Computed values

With r2SCAN+rVV10, we obtain for Pb3O2Br2 (space group Pnma) an electron mass parallel to the a-axis of 0.21 mₑ, an electron effective mass m$_{e}$* along the b direction of 0.85 mₑ and an effective electron mass in the c direction of 3.9 mₑ.

With r2SCAN+rVV10, we obtain for Ca$_{2}$MgBi$_{2}$ (space group P2$_{1}$/c, no. 14) a main component V$_{zz}$ of the EFG tensor at Mg of 1.05 ×10²¹ V/m², a Mg-site field-gradient asymmetry parameter of 0.53, a magnitude of C$_{Q}$(Mg) of 5.03 MHz and a highest nuclear quadrupole resonance frequency of magnesium of 1.44 MHz.

Calculations on Rb$_{2}$MnTiS$_{4}$ (space group Fddd, no. 70) with r2SCAN+rVV10 yield a DOS-weighted average of E − E$_{VBM}$ over occupied S 3p states of -2.51 eV.

With r2SCAN+rVV10, we obtain for Rb$_{4}$SiTe$_{4}$ (space group P4$_{2}$/nmc, no. 137) an E$_{hull}$ of 19 meV/atom, an energy of cohesion of 3.00 eV/atom, a D$_{calc}$ of 3.83 g/cm³ and a formation enthalpy with spin-orbit coupling of -0.979 eV/atom.

With r2SCAN, we obtain for FeRh6Pt (space group P-6m2) an average QTAIM charge of Fe of 0.81 e, an average QTAIM charge of Rh of -0.08 e and an average QTAIM charge of Pt of -0.32 e.

Calculations on Y$_{2}$Nb$_{2}$Ge$_{2}$C (space group I4/mmm, no. 139) with r2SCAN yield a main component V$_{zz}$ of the EFG tensor at Ge of -3.32 ×10²¹ V/m², a Ge-site field-gradient asymmetry parameter of 0.00, a magnitude of C$_{Q}$(Ge) of 15.8 MHz, a highest nuclear quadrupole resonance frequency of germanium of 2.63 MHz, a main component V$_{zz}$ of the EFG tensor at C of 1.98 ×10²¹ V/m² and a C-site field-gradient asymmetry parameter of 0.00.

With r2SCAN, we obtain for Pb$_{2}$PtO$_{6}$ (space group Pnnm, no. 58) an average QTAIM charge of Pb of 2.11 e, an average QTAIM charge of Pt of 1.73 e and an average QTAIM charge of O of -0.99 e.

With r2SCAN+U shifted to the HSE06 gap, we obtain for Cr(BF$_{4}$)$_{2}$ (space group C2/c, no. 15) a refractive index n (λ → ∞) of 1.37, an optical permittivity ε$_{opt}$ of 1.87, a refractive index at 589 nm of 1.37, a static electronic birefringence of 0.013, a Δn at 589 nm of 0.013 and an Abbe number (ν$_{d}$) of 100.

Calculations on CuInPuS3 (space group Cmcm) with r2SCAN yield an electron mass parallel to the a-axis of 5.6 mₑ and an effective electron mass in the c direction of 7.0 mₑ.

Calculations on Rb2LiAg3F12 (space group R-3) with r2SCAN yield an average volume per atom of 15 Å³/atom.

Calculations on Bi2AmO4I (space group P4/mmm) with r2SCAN yield an electron effective mass in the ab plane of 0.19 mₑ and an effective electron mass in the c direction of 0.53 mₑ.

Calculations on Hf2RhGe (space group P21/m) with r2SCAN yield a CIELAB lightness L* of 75, a color coordinate a* of 0.00, a b* coordinate in CIELAB colour space of 5 and a chroma C* of 5.

Calculations on RbHoP$_{4}$O$_{12}$ (space group P2$_{1}$/c, no. 14) with r2SCAN yield an E$_{form}$ of -2.7 eV/atom.

With r2SCAN+U, we obtain for BaCoAtO6 (space group P312) an average volume per atom of 15 Å³/atom.

With r2SCAN, we obtain for NiRh$_{2}$Ir (space group Pmmm, no. 47) an average on-site plus induced spin moment μ$_{s}$ per Ni of 1.01 Bohr magnetons.

Calculations on Eu$_{6}$SbO$_{12}$ (space group R-3, no. 148) with r2SCAN yield a calculated band gap of 0.0 eV.

Calculations on Mn$_{2}$Pd$_{3}$Au$_{2}$ (space group C2/m, no. 12) with r2SCAN yield a Mn–Pd nearest-neighbor distance of 2.72 Å and a nearest-neighbour Au–Au distance of 2.77 Å.

With r2SCAN, we obtain for LaAu$_{2}$Sn (space group P6$_{3}$/mmc, no. 194) an elastic tensor component C$_{11}$ of 124 GPa, an elastic tensor component C$_{12}$ of 84.5 GPa, an elastic tensor component C$_{13}$ of 66.1 GPa, an elastic tensor component C$_{33}$ of 97.3 GPa and an elastic tensor component C$_{44}$ of 33.1 GPa.

With r2SCAN, we obtain for CaPuO$_{2}$Br (space group P2$_{1}$/m, no. 11) an E$_{form}$ of -3.0 eV/atom.

With r2SCAN, we obtain for ZnPt3B (space group R-3m, No. 166) an elastic tensor component C$_{11}$ of 330 GPa, an elastic tensor component C$_{12}$ of 159 GPa, an elastic tensor component C$_{13}$ of 116 GPa, an elastic tensor component C$_{33}$ of 260 GPa, an elastic tensor component C$_{44}$ of 44.7 GPa and an elastic tensor component C$_{14}$ of 1.0 GPa.

Calculations on Sr$_{3}$Ta$_{2}$O$_{8}$ (space group R-3m, no. 166) with r2SCAN yield a calculated E$_{g}$^dir of 4.89 eV and a calculated energy gap including spin-orbit interaction of 4.88 eV.

Calculations on Sc$_{4}$Ag$_{3}$ (space group I4/mmm, no. 139) with r2SCAN yield an Im ε$_{inter}$ at ħω = 3 eV of 9.6 and an Im ε$_{inter}$ at ħω = 5 eV of 5.7.

Calculations on Li$_{2}$MgPt$_{2}$O$_{6}$ (space group C2/m, no. 12) with r2SCAN yield a main component V$_{zz}$ of the EFG tensor at Li of 0.114 ×10²¹ V/m², a Li-site field-gradient asymmetry parameter of 0.61, a magnitude of C$_{Q}$(Li) of 0.110 MHz, a highest nuclear quadrupole resonance frequency of lithium of 0.059 MHz, a main component V$_{zz}$ of the EFG tensor at Mg of -1.74 ×10²¹ V/m² and a Mg-site field-gradient asymmetry parameter of 0.67.

With r2SCAN shifted to the HSE06 gap, we obtain for YSiS$_{3}$ (space group P2$_{1}$/c, no. 14) a refractive index n (λ → ∞) of 2.48, an optical permittivity ε$_{opt}$ of 6.16, a refractive index at 589 nm of 2.61, a static electronic birefringence of 0.019, a Δn at 589 nm of 0.018 and an Abbe number (ν$_{d}$) of 15.